{"formula": "sinoite (disilicon dinitride oxide)", "case": "Ti substitutional on Si, ground-state configuration in each charge state", "xc": "HSE06 hybrid DFT", "remark": "the supercell may bias an open shell's anisotropy; not checked against measurements", "ΔEf (q = -1, EF = E_VBM) at a hydrostatic volume change ΔV/V0 = -1.5% [meV]": 172, "ΔEf (q = -1, EF = E_VBM) at a hydrostatic volume change ΔV/V0 = +1.5% [meV]": -183, "change in defect formation energy at -2% biaxial strain in the (001) plane for charge state -1, with the Fermi level at the VBM [meV]": 405, "change in defect formation energy at +2% biaxial strain in the (001) plane for charge state -1, with the Fermi level at the VBM [meV]": -504, "strain-induced shift in formation energy for charge state q = -1 with EF at the valence band maximum, uniaxial stress along [100], ε = -1% [meV]": 122, "strain-induced shift in formation energy for charge state q = -1 with EF at the valence band maximum, uniaxial stress along [100], ε = +1% [meV]": -134}
{"formula": "bare, unpassivated (100) TiN", "case": "S atom (in CH3O2S; bonded to 2 O and C) of reacted MeSO3H (split into CH3O2S (on Ti) and OH (on Ti)), surface coverage 0.86 nm⁻²", "xc": "RPBE ΔSCF on r2SCAN+rVV10 geometries", "remark": "its lab check passed, but had no case like this; other products may be lower", "binding energy of the S 2p3/2 photoemission line (zero at the Fermi level, calibrated using one measured line) [eV]": 166.80}
{"formula": "wurtzite ZnO with 16.7% Mg on the cation sublattice", "case": "film orientation (0001), -2% biaxial strain, single quasi-random Zn₄₀Mg₈O₄₈ supercell, lowest unconstrained path located for switching 48 formula units", "xc": "r2SCAN+rVV10", "remark": "not checked against measurements", "energy barrier for polarization reversal [meV per formula unit]": 71.9}
{"formula": "chlorinated (1̄11) facet of m-HfO₂ carrying 9.2 Cl per square nanometre", "case": "reaction Hf(Me2amd)* + Cl* + H(Me2amd)(g) → Hf(Me2amd)2* + HCl(g) (Me2amd = N,N'-dimethylacetamidinate) at a top Hf atom (originally bonded to 4 O and 3 Cl), 1.31 nm² supercell", "xc": "HSE06-D3(BJ)//r2SCAN+rVV10", "remark": "not checked against measurements; includes the strain of a crowded layer; may include a rearrangement of the surface", "ΔE_rxn for the ligand-uptake step [eV]": 0.31}
{"formula": "a-TiO₂", "case": "one Ar atom, bottleneck geometry for a single cell: centre to nearest atom of the empty glass 1.46 Å, ring composition 5 Ti and 5 O, shortest guest–glass separation Ar···O 2.40 Å", "xc": "r2SCAN+rVV10", "remark": "a learned potential made the glass; bonds of the glass change; a lower path may be missing", "length of the diffusive jump over the energy barrier [Å]": 3.8, "largest net atomic displacement in the glass network on barrier crossing [Å]": 2.0, "ETS − E(shallower site) for that single hop at coarser settings [eV]": 1.80, "energy barrier for that single jump from its lower-energy side at coarser settings [eV]": 2.62}
{"formula": "monocation [Au(NH₂OH)(H₂O)]⁺ in water solution", "case": "linear, singlet, ligand bound by 1 amine N, protonated at O on N; ligand, in any protonation state: hydroxylamine", "xc": "B3LYP-D4/C-PCM with no outer waters", "O–H bond length of the H with the most positive partial charge [Å]": 0.975, "ZPVE [kJ/mol]": 180.8, "gold coordination number (CN)": 2}
{"formula": "substitutional tin (Sn_In) near the interface in an amorphous HfO₂-on-In₂O₃ stack, both layers amorphous", "case": "at a depth of 3.0 Å in amorphous In₂O₃ from interface 1", "xc": "HISS", "remark": "one site in one model; shallow levels aren't counted; includes a wider rearrangement of the stack", "stable charge state at the a-In₂O₃ VBM [e]": 3, "charge state of lowest formation energy at the conduction band minimum of amorphous In₂O₃ [e]": 1}
{"formula": "amorphous silicon oxycarbide with 9% C and no H (modelled as Si42C10O64)", "case": "reaction Si-O + H2 → Si-H + H-O of one molecule with one Si-O bond, at one 1.63 Å bond picked as typical, with the attacked Si bonded to 4 O, and the leaving O to 2 Si at an angle of 134° to the bond", "xc": "transition-state theory on r2SCAN+rVV10", "remark": "not checked against measurements; the glass is a bond-switching model; may be several orders of magnitude too high; no tunnelling or back reaction", "log₁₀ k (k in s⁻¹, from the reactant complex, 25 °C)": -30.3, "log10 of the reaction rate per bond in s⁻¹ at 25 °C, in equilibrium with the gas at 1 bar": -38.5}
{"formula": "zirconia (ZrO₂)", "sg": "No. 29", "case": "Pd interstitial", "xc": "HSE06 hybrid DFT", "remark": "a lower state may be missing; less sure for a partly filled d or f shell; the host's gap may be too narrow; this method missed its lab check", "ε(+4/+2) − Ev [eV]": 1.31, "Ec − ε(+4/+2) [eV]": 4.22, "ε(+2/+1) − Ev [eV]": 2.52, "Ec − ε(+2/+1) [eV]": 3.01, "ε(+1/0) − Ev [eV]": 2.96, "Ec − ε(+1/0) [eV]": 2.57}
{"formula": "non-crystalline In–Ga–Zn oxide with [In]:[Ga]:[Zn] = 4:1:1", "case": "O atom (bonded to 3 In and 1 Ga; 2.83 Å from the defect) at an O vacancy (charge +2; the missing O was bonded to 3 In and 1 Zn; nearest metals In at 2.4 Å, In at 2.4 Å, In at 2.5 Å, Zn at 2.5 Å and Zn at 3.2 Å)", "xc": "r2SCAN meta-GGA", "remark": "not checked against measurements; a learned potential made the glass; without the cell's charged background, about 0.2 eV higher per unit of positive charge; with the core hole its sign may differ", "initial-state contribution to the O 1s binding energy shift from the average over O atoms in the defect-free film [eV]": 0.26, "initial-state contribution to the O 1s binding energy shift, referenced to the same atom with no defect present [eV]": 0.12}
{"formula": "OH-terminated a-WO₃ (4.1 OH/nm²) as a model for tungsten native oxide", "case": "reaction Mo(CO)6 → Mo(CO)5* + CO, surface cell area 1.46 nm²", "xc": "r2SCAN+rVV10", "remark": "not checked against measurements; one patch of a glass that a learned potential made", "ΔE_rxn (separated reactants → adsorbed products) [eV]": 0.25, "overall reaction energy, separated reactants to separated products [eV]": 0.51, "E_des of the gaseous product [eV]": 0.26}
{"formula": "the gas-phase ligand exchange WH2Cp2 + AlH3 → WH3Cp + AlH2Cp", "xc": "PW6B95-D3(BJ)//ωB97X-D3(BJ)", "remark": "not checked against measurements; a ground state's spin is unsure; strong spin-orbit coupling is left out", "heat of reaction ΔH at 298 K [kJ/mol]": 252.2}
{"formula": "Si–O bond cleavage in SiF₃-OSiF₃ (a cluster model of SiO₂) by HF₂⁻ in aqueous solution", "case": "3 added explicit waters, c(etchant) = 1 mol/L, along the associative path", "xc": "ωB97M-V/SMD//B3LYP-D4", "remark": "this method missed its lab check; the change with temperature is unreliable; rough, as its top isn't a saddle; a lower path may exist", "Gibbs free energy of activation ΔG‡ at 80 °C for the greatest climb from the reactants or any previously reached minimum [kJ/mol]": 66.3, "log₁₀(k_TST/s⁻¹) per bond (80 °C, [etchant] = 1 M)": 3.1}
{"formula": "N(CH₃)₂* → CH₃NCH₂* + H* on the Si-terminated Mo₃Si(110) surface", "xc": "harmonic transition-state theory on rev-vdW-DF2", "remark": "this method missed its lab check on barriers", "log10(kf/s⁻¹) at 200 °C": 4.1, "log10(kf/s⁻¹) at 300 °C": 5.6, "log10(kf/s⁻¹) at 400 °C": 6.6, "log10 of the reverse rate constant in s⁻¹ at 300 °C, per site at unit coverages": 8.4}
{"formula": "the gas-phase reaction Co(CO)2(NO)(NCMe) → Co(CO)2(NO) + MeCN", "case": "NCMe: acetonitrile", "xc": "a collision-limit estimate on PBE0-D3(BJ)", "remark": "not checked against measurements", "log10(k∞,max/s⁻¹) at 200 °C": 7.4, "log10(k∞,max/s⁻¹) at 300 °C": 9.2, "log10(k∞,max/s⁻¹) at 400 °C": 10.5}
{"formula": "solution-phase equilibrium [WO₂(O₂)(OH)]⁻ ⇄ [WO₃(O₂)]²⁻ + H⁺ (solvent: water)", "case": "ligand, in any protonation state: peroxide", "xc": "LC-ωPBE-D3(BJ)/SMD//B3LYP-D4 with no outer waters and a literature proton hydration energy", "remark": "the same calculation in ωB97M-V/SMD missed its lab check; the method's mean absolute error on like measurements is 4.1 log units", "acid ionization constant (pK_a) at 25 °C": 12.7}
{"formula": "free-standing α-Al₂O₃(0001) thin film (corundum, R3̄c, 8 cation layers)", "case": "indexed with a = 4.8 Å, b = 4.8 Å, c = 13.0 Å, clean slab biaxially strained by -2%", "xc": "r2SCAN+rVV10", "remark": "not checked against measurements", "average bond length in cation layer 1 from the surface (averaged over both surfaces) [Å]": 1.782, "average bond length in cation layer 2 from the surface (averaged over both surfaces) [Å]": 1.880, "average bond length in cation layer 3 from the surface (averaged over both surfaces) [Å]": 1.881, "average bond length in cation layer 4 from the surface (averaged over both surfaces) [Å]": 1.877}
{"formula": "TiN(001)/m-ZrO₂(010)/TiN(001) (+5.5 O/nm²)", "case": "O atom (bonded to 1 H at 0.97 Å, 1 Ti at 2.06 Å and 1 Zr at 2.12 Å; bonded to the added H; 1.9 Å into the monoclinic ZrO2(010) from the electrode's outer plane) at interstitial H (2.0 Å into the monoclinic ZrO2(010) from the electrode's outer plane) in a stack", "xc": "PBEsol ΔSCF on r2SCAN geometries", "remark": "atoms' shifts narrowly missed their lab check; one small model of the interface; the oxide's binding energies are probably too high", "oxygen 1s photoelectron binding energy Eb below the Fermi level, calibrated to one experimental reference line [eV]": 531.61}
{"formula": "the reaction Mo((CH3)3CN)2(N(CH3)2)2* → Mo((CH3)3CN)2(CH3NCH2)(N(CH3)2)* + H* on Mo(110) precovered with 4.6 O per nm²", "case": "1.75 nm² cell", "xc": "harmonic transition-state theory on RPBE//rev-vdW-DF2", "remark": "may be too fast, as any rise to the separated fragments isn't counted", "log10 of the reactive sticking probability at 300 °C, assuming no blocking by the layer": -18.6}
{"formula": "wurtzite GaN", "sg": "P63mc", "case": "Be on Ga's site, charge -1", "xc": "r2SCAN meta-GGA", "Be-N bond length (4 nearest N atoms) [Å]": 1.83, "Be–N stretching force constant for the 4 nearest N neighbors [eV/Å²]": 1.3}
{"formula": "polar orthorhombic Hf₀.₅Zr₀.₅O₂ (space group Pca2₁)", "case": "(001) layer under equibiaxial strain of 0%, one Hf₁₆Zr₁₆O₆₄ special quasi-random cell, domain-wall-free switching with interchange of spacer and polar sublayers", "xc": "DFT (PBEsol)", "remark": "not checked against measurements", "energy barrier for polarization reversal [meV per formula unit]": 61.7, "Ps = ΔP/2 along the c axis [μC/cm²]": 54.5}
{"formula": "amorphous InGaZnO₄", "case": "O atom (neighbours Ga at 1.78 Å (which has 3 O), Zn at 1.94 Å (5 O), Zn at 2.05 Å (6 O); 2.83 Å from the defect) at an O vacancy (charge +1; the missing O was bonded to 1 In, 1 Ga and 2 Zn; nearest metals Ga at 1.9 Å, Zn at 2.2 Å, Zn at 2.3 Å, In at 2.5 Å and Zn at 3.3 Å)", "xc": "HSE06 on r2SCAN geometries", "remark": "not checked against measurements; a learned potential made the glass; it may ionize in a larger cell; this form is never the stable one in HSE06", "¹⁷O isotropic hyperfine coupling constant [MHz]": -45.7, "¹⁷O hyperfine principal value (smallest in magnitude) [MHz]": -35.4, "intermediate-magnitude principal component of the oxygen-17 hyperfine interaction [MHz]": -35.9, "largest-magnitude ¹⁷O A-tensor principal component [MHz]": -65.9}
{"formula": "non-crystalline In–Ga–Zn oxide with [In]:[Ga]:[Zn] = 1:3:6", "case": "O atom (neighbours Ga at 1.93 Å (which has 4 O), Zn at 2.00 Å (4 O), Zn at 2.00 Å (4 O), In at 2.51 Å (5 O); 2.87 Å from the defect) at an O vacancy (charge +2; the missing O was bonded to 1 In and 2 Zn; nearest metals In at 2.3 Å, Zn at 2.6 Å, Zn at 2.9 Å, Zn at 2.9 Å and Zn at 3.1 Å)", "xc": "r2SCAN with a full core hole", "remark": "such values missed their lab check; a learned potential made the glass", "oxygen K-edge absorption threshold shift ΔE relative to the same atom in the absence of the defect [eV]": -0.59, "shift of the intensity-weighted mean energy of the O K-edge absorption vs. the same atom with the defect absent [eV]": -0.12}
{"formula": "IrSi(011) slab with one Zn atom substituted at the Ir site 0.6 Å below its Si-terminated surface", "case": "indices refer to a cell with b < a < c", "xc": "rev-vdW-DF2", "remark": "this method missed its lab check on pure metals", "Zn_Ir defect formation energy with chemical potentials from solid Zn and solid Ir [eV]": 0.62}
{"formula": "gaseous Sr(allyl)", "case": "name: (allyl)strontium", "xc": "ωB97M-V//ωB97X-D3(BJ)", "remark": "not checked against measurements", "first vertical ionization energy [eV]": 4.92, "AIE [eV]": 4.87, "vertical electron affinity [eV]": 0.75, "AEA [eV]": 0.85, "first VDE of the corresponding monoanion [eV]": 0.87}
{"formula": "gas-phase cleavage of the parent ion NbOCl⁺ into the fragment ion NbCl⁺ and atomic O", "xc": "ωB97M-V//ωB97X-D3(BJ)", "remark": "not checked against measurements", "D(0 K) [eV]": 6.68}
{"formula": "gas-phase abstraction Ni(tmeda)Cl2 + OH → Ni(CH3N(CH3)CH2CHN(CH3)CH3)Cl2 + H2O", "case": "tmeda: tetramethylethylenediamine", "xc": "ωB97M-V//ωB97X-D3(BJ)", "remark": "spin-contaminated", "transmission coefficient κ (Eckart tunneling, highest TS, 100 °C)": 3.6, "transmission coefficient κ (Eckart tunneling, highest TS, 200 °C)": 2.1, "transmission coefficient κ (Eckart tunneling, highest TS, 300 °C)": 1.7, "transmission coefficient κ (Eckart tunneling, highest TS, 400 °C)": 1.4}
{"formula": "amorphous Ga-Zn oxide (Ga:Zn = 2:1)", "case": "O atom (bonded to 2 Ga and 1 Zn; to 2 Ga and 2 Zn without the defect; 2.88 Å from the defect) at an O vacancy holding one H (charge +1; as H on metal; the missing O was bonded to 2 Ga and 1 Zn; nearest metals Ga at 1.8 Å, Zn at 2.2 Å, Ga at 2.8 Å, Ga at 3.1 Å and Ga at 3.3 Å)", "xc": "HSE06 on r2SCAN geometries", "remark": "such values missed their lab check; a learned potential made the glass", "¹⁷O quadrupole coupling C_Q (eQV_zz/h) [MHz]": 4.24}
{"formula": "Ruddlesden-Popper Sr2TiO4 with 2 La for Sr and 2 Al for Ti in 4 formula units", "case": "lowest arrangement found, stress-free, space group Pmma, the ideal Ruddlesden-Popper cell's axes a ≤ b", "xc": "DFT (PBEsol)", "remark": "the same calculation in r2SCAN+rVV10 missed its lab check", "soft-mode frequency along the a axis [cm^-1]": 75, "soft-mode frequency ωs in the b direction [cm^-1]": 75, "soft TO mode frequency for E ∥ c [cm^-1]": 138, "soft-mode share of the a-axis lattice permittivity": 0.10, "fraction of the b-axis ionic permittivity due to the soft mode": 0.10, "relative contribution of the soft mode to the lattice dielectric constant along c": 0.11}
{"formula": "isolated neutral Rb–Mo diatomic system", "case": "most stable electronic state found, E = 0 for the dissociated atoms", "xc": "scalar-relativistic r2SCAN", "remark": "not checked against measurements", "pair interaction energy at an interatomic distance of 0.8 Å [eV]": 481.7, "pair interaction energy at an interatomic distance of 0.9 Å [eV]": 309.3, "pair interaction energy at an interatomic distance of 1 Å [eV]": 199.8, "pair interaction energy at an interatomic distance of 1.1 Å [eV]": 130.6, "pair interaction energy at an interatomic distance of 1.2 Å [eV]": 86.34, "pair interaction energy at an interatomic distance of 1.3 Å [eV]": 57.45}
{"formula": "individual Co atom on the (100) surface of Pd", "xc": "DFT (PBEsol)", "remark": "the same calculation in r2SCAN+rVV10 missed its lab check on metal adatoms", "adatom adsorption energy E_ads (gas-phase atom as zero, negative if bound) [eV]": -4.793}
{"formula": "amorphous In-Zn mixed oxide with a molar In-to-Zn ratio of 1:1", "case": "O atom (bonded to 3 In; 3.55 Å from the defect) at an O vacancy holding two H (charge +2; as one H on metal and a hydroxyl; the missing O was bonded to 4 In; nearest metals In at 2.0 Å, In at 2.1 Å, In at 2.4 Å, In at 2.6 Å and In at 3.5 Å)", "xc": "LAK on r2SCAN geometries", "remark": "such values missed their lab check; a learned potential made the glass", "¹⁷O quadrupole coupling C_Q (eQV_zz/h) [MHz]": 4.66}